We ran r2SCAN on Ni3In2S2 shandite and found that its electron phonon coupling lambda is 0.25, its three lowest branches share of lambda is 20 %, its superconducting temperature is 0.00 K, its superconducting temperature anisotropic is 0.00 K, its Sommerfeld coefficient with phonon enhancement is 8.2 mJ/(K² mol of formula units) and its states of both spins at Fermi level is 0.40 per eV per atom. We ran HSE06 on Zn2FeCr3O8 (R-3m) and found that its electronic permittivity is 4.47, its refractive index is 2.11, its birefringence is 0.014, its reflectance below the gap is 0.128 and its electronic polarisability is 18.7 Å³ per formula unit. When BiAlTeO6 (P312) (at 300 K) is calculated with r2SCAN, the frequency below which heat is carried (50%) is 70 cm-1 and the frequency below which heat is carried (90%) is 311 cm-1. When EuC6 (P63/mmc) is calculated with PBEsol, the resistivity at 300 K (a) is 26 μΩ cm and the resistivity at 300 K (c) is 240 μΩ cm. In the lab, EuC6 (P63/mmc) shows a resistivity of 50 μΩ cm (stage-1 graphite intercalation compound, in the basal plane, 298 K). When Ca(VO)2(PO4)2 (Fdd2) is calculated with r²SCAN+U and HSE06 (remark: signs depend on the cell's orientation), the piezoelectric stress coefficient (e15) is -0.56 C/m², the piezoelectric stress coefficient (e24) is -0.07 C/m², the piezoelectric stress coefficient (e31) is -0.69 C/m², the piezoelectric stress coefficient (e32) is 0.02 C/m² and the piezoelectric stress coefficient (e33) is -0.27 C/m². When BaFe2Se3 (Pmc21) is calculated with r²SCAN+rVV10, the isochoric specific heat at 298 K is 0.293 J/(g K). We ran r²SCAN+rVV10 and r²SCAN on La3CuGeSe7 (P6_3) (remark: signs depend on the cell's orientation) and found that its piezoelectric stress coefficient (e14) is 0.03 C/m², its piezoelectric stress coefficient (e15) is 0.21 C/m², its piezoelectric stress coefficient (e31) is 0.44 C/m² and its piezoelectric stress coefficient (e33) is -0.61 C/m². We ran r2SCAN on ZnHfN2 (I-42d) (remark: signs depend on the cell's orientation) and found that its piezoelectric stress coefficient (e14) is 0.11 C/m² and its piezoelectric stress coefficient (e36) is -0.07 C/m². When Mn2Ge3O8 (C2/m) is calculated with r²SCAN+U (remark: without LO-TO splitting), the highest zone-center phonon is 727 cm⁻¹. We ran r²SCAN and r²SCAN+rVV10 on HfI4 (C2/c) and found that its static dielectric constant is 7.0. When MgZnCoF6 (P-31c) is calculated with r²SCAN+U, the rms displacement along one axis at 0 K (Mg) is 0.050 Å, the rms displacement along one axis at 0 K (Zn) is 0.042 Å, the rms displacement along one axis at 0 K (Co) is 0.042 Å and the rms displacement along one axis at 0 K (F) is 0.060 Å. We ran r2SCAN on Cu2MgO4 (I4_1/amd) and found that its mean on site force constant (Cu) is 442 N/m, its mean on site force constant (Mg) is 176 N/m and its mean on site force constant (O) is 240 N/m.